{"compound": "tetragonal Rb2Na2SeTe", "space_group": "P4mm", "method": "PET-OMAD-S (machine-learned potential)", "average volume per atom [Å3/atom]": 33.4}
{"compound": "tetragonal Ag2CdSiTe4", "space_group": "I-42m", "method": "r²SCAN", "min. optical phonon freq. at Γ (imag. as negative) [1/cm]": 28.55}
{"compound": "TiPt3S6Se2", "space_group": "P3m1", "method": "rVV10", "E_f [eV per atom]": -0.66}
{"compound": "tetragonal BeCN2", "space_group": "I-42d", "method": "HSE", "computed band-gap energy [eV]": 5.79}
{"compound": "rhombohedral Pb2Ge2STe3", "space_group": "R3m", "method": "RS-DDH", "computed E_g^dir [eV]": 0.994}
{"compound": "SnGe4Si", "space_group": "Imm2", "method": "DFT-LDA", "Hill-averaged shear modulus G_H [GPa]": 50.00, "VRH-averaged elastic modulus E [GPa]": 121.1, "Poisson's ratio from the Hill-averaged bulk and shear moduli": 0.211, "estimated Vickers hardness (empirical correlation) [GPa]": 7.550, "v_L (polycrystal) [km s⁻¹]": 5.109, "v_t (polycrystal) [km s⁻¹]": 3.092}
{"compound": "orthorhombic TiHf2Ge6", "space_group": "C222", "method": "HSE", "computed band-gap energy [eV]": 0.00}
{"compound": "NbRu3B", "space_group": "Pm-3m", "method": "GGA-PBEsol", "remark": "without LO-TO splitting", "ω_max(Γ) [1/cm]": 701}
{"compound": "LuSc3N2O3", "space_group": "Cm", "method": "GGA-PBEsol", "v_t (polycrystal) [km s⁻¹]": 3.744, "Debye temperature Θ_D from the average sound velocity [K]": 533.1}
{"compound": "monoclinic CsRbBi2S4", "space_group": "C2", "method": "PET-OMat-S (machine-learned potential)", "average volume per atom [Å3/atom]": 37.7}
{"compound": "rhombohedral In3Al2P2Sb3", "space_group": "R3m", "system": "biaxially strained by -1.5% in the (0001) plane", "method": "GGA-PBEsol", "total energy per atom referenced to zero strain [meV per atom]": 4.678, "mean in-plane stress σ_∥ (positive = tensile) [GPa]": -1.784}
{"compound": "triclinic Rb2Sb2STe2Se", "space_group": "P1", "method": "GGA-PBEsol", "remark": "without LO-TO splitting", "ω_max(Γ) [1/cm]": 324}
{"compound": "orthorhombic CdTa2O6 (cadmium metatantalate)", "space_group": "Imm2", "method": "r²SCAN+D3(BJ)", "one-third of the trace of the high-frequency dielectric tensor": 5.142, "n_∞ (orientational average)": 2.268}
{"compound": "cubic MgY3O", "space_group": "Pm-3m", "method": "WC", "near-Fermi-level density of states (DOS, window half-width ≈ 0.2 eV) [states/eV per atom]": 0.674}
{"compound": "rhombohedral Ti2SbS", "space_group": "R3m", "method": "MACE-MPA-0 (machine-learned potential)", "E_f [eV per atom]": -0.88}
{"compound": "hexagonal NiCo2SiGe", "space_group": "P-6m2", "method": "DFT-LDA", "near-Fermi-level density of states (DOS, window half-width ≈ 0.2 eV) [states/eV per atom]": 0.853}
{"compound": "tetragonal HfZrCuZn", "space_group": "P4mm", "method": "PET-OMat-S (machine-learned potential)", "Hill-averaged shear modulus G_H [GPa]": 30.38, "VRH-averaged elastic modulus E [GPa]": 83.55, "c11 [GPa]": 125.5, "c12 [GPa]": 103.5, "c13 [GPa]": 103.6, "c33 [GPa]": 131.7}
{"compound": "rhombohedral Sr2NF (strontium nitride fluoride)", "space_group": "R-3m", "system": "lattice fixed to that of Ba2NF", "method": "r²SCAN", "mean nearest-neighbour distance [angstrom]": 2.771, "mean bond length between the Sr site and its 6 nearest neighbours [angstrom]": 2.850}
{"compound": "In7N2P4As", "space_group": "R3m", "system": "-1.5% uniaxial strain along [11-20]", "method": "r²SCAN", "remark": "without LO-TO splitting", "ω_max(Γ) [1/cm]": 517}
{"compound": "monoclinic GaAlAs2", "space_group": "P2/m", "method": "GGA-PBEsol", "Debye temperature Θ_D from the average sound velocity [K]": 332.0}
{"compound": "orthorhombic Pt3Au6ZnHg2", "space_group": "Cmm2", "method": "PET-OMat-S (machine-learned potential)", "average volume per atom [Å3/atom]": 17.7}
{"compound": "tetragonal Na2CaSiSe4", "space_group": "I-42m", "method": "MACE-MPA-0 (machine-learned potential)", "average volume per atom [Å3/atom]": 24.8}
{"compound": "tetragonal MgMnNi4Au2N2", "space_group": "I4/mmm", "system": "biaxially strained by -2% in the (100) plane", "method": "HSE03", "remark": "not the ground state", "computed band-gap energy [eV]": 0.00}
{"compound": "rhombohedral AuAgCl6", "space_group": "R-3", "method": "PBEsol+D3(BJ)-ATM", "min. optical phonon freq. at Γ (imag. as negative) [1/cm]": 57.08}
{"compound": "cubic V2Pd", "space_group": "Fd-3m", "method": "PET-OMat-S (machine-learned potential)", "average volume per atom [Å3/atom]": 13.9}
{"compound": "tetragonal CrLi8", "space_group": "I4/mmm", "method": "AM05", "remark": "doubtful: it includes the strain energy of another functional's geometry", "E_f [eV per atom]": 0.21}
{"compound": "trigonal CsMgSbBr6", "space_group": "P312", "system": "at 3 GPa", "method": "HSE", "computed E_g^dir [eV]": 3.399}
{"compound": "tetragonal Hg2SnGeSb4", "space_group": "I-4", "method": "GGA-PBEsol", "E_f [eV per atom]": 0.07}
{"compound": "tetragonal BaGaAlS4", "space_group": "P4/nbm", "method": "GGA-PBEsol", "static k value": 8.6}
{"compound": "rhombohedral BaTiO3 (barium titanate)", "space_group": "R-3", "system": "lattice fixed to that of BaZrO3", "method": "r²SCAN+D3(BJ)-ATM", "min. optical phonon freq. at Γ (imag. as negative) [1/cm]": 70.67, "one-third of the trace of the high-frequency dielectric tensor": 4.268, "n_∞ (orientational average)": 2.066, "Δn (n_e − n_o)": -0.245, "experiment": "unstrained BaTiO3 (P4mm): electronic permittivity 5.4; unstrained BaTiO3 (perovskite): refractive index 2.4 (single crystal, n0); unstrained BaTiO3 (tetragonal, P4mm): size of the birefringence 0.072 (single crystal, at 546.1 nm)"}
{"compound": "cubic Cs2NaInH6", "space_group": "Fm-3m", "system": "at 1.5 GPa", "method": "HSE", "computed band-gap energy [eV]": 2.31}
{"compound": "Pb2O3", "space_group": "P21/c", "system": "+3% uniaxial strain along [100]", "method": "r²SCAN", "unit-cell edge length a [angstrom]": 7.829, "b [angstrom]": 5.629, "c lattice constant [angstrom]": 7.833, "density ρ [g/cm^3]": 9.684, "mean nearest-neighbour distance [angstrom]": 2.187, "minimum distance from Pb to its nearest neighbors [angstrom]": 2.130, "experiment": "unstrained Pb2O3 (P21/c): density 10.05 g/cm³ (298 K)"}